First-principles data

DFT (LDA) predicts that Hf2KLaO6 in P4/mmm (remark: doubtful: it includes the strain energy of another functional's geometry) has an enthalpy of formation of -3.60 eV/atom.
DFT-r2SCAN gives InNi5 in P-62m (remark: doubtful: it includes the strain energy of another functional's geometry) an enthalpy of formation of 0.02 eV/atom.
mBEEF gives Au5Zn4Ge in P4/mmm (remark: doubtful: it includes the strain energy of another functional's geometry) an enthalpy of formation of -0.17 eV/atom.
r²SCAN+D3(BJ) predicts that C10H4F2O2Te in Pnma has an enthalpy of formation of -0.25 eV/atom.
PBEsol+D3(BJ)-ATM predicts that Sc3Au2Al4 in C2/m has an enthalpy of formation of -0.68 eV/atom.
DFT-PBEsol gives BiCs6SbTe6 in R3m an enthalpy of formation of -0.76 eV/atom.
In experiments on HgNa (Cmcm), the formation enthalpy is -43 kJ/mol (298 K). DFT-r2SCAN gives HgNa in R-3m an enthalpy of formation of -0.18 eV/atom.
optB88-vdW gives NbSbTi in P4/nmm an enthalpy of formation of -0.19 eV/atom.